Computed values

| compound | case | functional | remark | result |
|---|---|---|---|---|
| surface-hydroxylated m-HfO2(-111) (2.3 OH_t and 2.3 OH_br per nm²) | N atom (bonded to 2 C and Si, and to Hf of the surface) of intact adsorbed SiH(NMe2)3, surface coverage 0.76 nm⁻² | HSE06 ΔSCF on r2SCAN+rVV10 geometries | its lab check passed, but had no case like this | EB(N 1s) (adsorbate-free surface E_vac = 0, calibrated to one experimental line) 404.17 eV |
| dissociation of Al(CH3CH(CH2)CH3)Br* into AlBr* and CH3CH(CH2)CH3* on Al-terminated γ-TiAl(110) | - | harmonic transition-state theory on r2SCAN+rVV10//rev-vdW-DF2 | the same calculation in rev-vdW-DF2 missed its lab check on barriers; the slab's lower magnetic state isn't used | lg(k_fwd/s⁻¹) at 200 °C 7.9; lg(k_fwd/s⁻¹) at 300 °C 8.7; lg(k_fwd/s⁻¹) at 400 °C 9.2; common logarithm of the rate constant of the back reaction in s⁻¹ per site, at 300 °C and unit coverages 12.0 |